First-principles data

Calculations on MoReTe4 (space group P-6m2, #187) (pressure: 3 GPa) with PBE yield a net spin moment of 0.11 μB/atom.

With PBE, we obtain for Ni5Au2 (space group C2/m, #12) a net spin moment of 0.38 μB/atom.

With LDA, we obtain for NiO (space group P42/mmc, #131) (in the CuO lattice) a net spin moment of 0.00 μB/atom.

Calculations on CoNiAl2 (space group P2/m, #10) with r²SCAN yield a net spin moment of 0.26 μB/atom.

With PBE+U, we obtain for RbNiFeF6 (space group C2/c) a net spin moment of 0.00 μB/atom.

Calculations on Co3SeSi2S (space group R3m) with LDA yield a net spin moment of 0.00 μB/atom.

Measurements on BiMnO3 (phase not stated) find a saturation moment per atom of 0.72 μB (bulk, low temperature, per perovskite unit cell). With rev-vdW-DF2, we obtain for BiMnO3 (space group R3m, #160) a net spin moment of 0.80 μB/atom.

In experiments on LaCoO3 (perovskite, pseudocubic), the saturation moment per atom is 0.7 μB (10 K, per Co, at 25 kOe in plane; epitaxial film, tensile-strained on SrTiO3/Si(100), SQUID magnetometry). Calculations on cubic perovskite LaCoO3 (pressure: 3 GPa) with PBEsol yield a net spin moment of 0.27 μB/atom.

Calculations on MnCoPtNi (space group Imma, #74) (-3% biaxial strain parallel to (001)) with WC yield a net spin moment of 1.10 μB/atom.

Calculations on Ta6Co6Ni (space group R-3m, #166) with PBE yield a net spin moment of 0.00 μB/atom.

With PW91+U, we obtain for CdFeO2 (space group P4/mmm, #123) a net spin moment of 0.99 μB/atom.

With PBE, we obtain for Eu2SeTe (space group P4/mmm, #123) a net spin moment of 3.49 μB/atom.